| Formula | Space group | Case | Theory | on-site force constant of As along the softest direction [eV/Å²] | Intermediate principal value of the onsite force-constant tensor Φ$_{ii}$ of the arsenic atom [eV/Å²] | As self-force constant along the stiffest principal axis [eV/Å²] |
|---|---|---|---|---|---|---|
| wurtzite zinc oxide | P6$_3$mc, #186 | As on the Zn site, in the q = +1 charge state | r²SCAN | 18.0 | 18.3 | 20.5 |